According to PBEsol, Pt(Ag) (13-fold site) in BaMg2Ag4Zn (R-3m, No. 166) (on 1 of 16 sublattice sites) has a ΔE_sub of -0.95 eV.

According to BEEF-vdW, La(Y) (next to 10 Ga and 3 Ni) in Y2RuNiGa4 (Amm2, No. 38) (on 1 of 8 sublattice sites) (remark: doubtful: it includes the strain energy of another functional's geometry) has a ΔE_sub of 0.32 eV.

At the AM05 level, Ag(Sr) in tetragonal perovskite strontium hafnium oxide (on 1 of 6 sublattice sites) (remark: doubtful: it includes the strain energy of another functional's geometry) shows a ΔE_sub of 7.91 eV.

According to PBEsol, O substituting for N (site 2 of 3) in Hf3Zr2TiN6 (P-3m1) (1 in 24) has a ΔE_sub of -1.20 eV.

According to r2SCAN, Cu(Mg) in MgIn2GeN4 (I-42m, No. 121) (on 1 of 5 sublattice sites) has a ΔE_sub of 3.57 eV.

According to r2SCAN+SOC, Ir substituting for Rh in SrRhZnIn (R3m) (1 in 8) (remark: doubtful: it includes the strain energy of another functional's geometry) has a ΔE_sub of 0.28 eV.

According to PET-OMAD-S (machine-learned potential), Se(As) (next to 4 Ga) in Ga4BAs5 (I-4, No. 82) (on 1 of 15 sublattice sites) has a ΔE_sub of -0.26 eV.

According to PBEsol, S(N) (site 1 of 2) in In4N2PAs (P1, No. 1) (on 1 of 8 sublattice sites) has a ΔE_sub of -2.03 eV.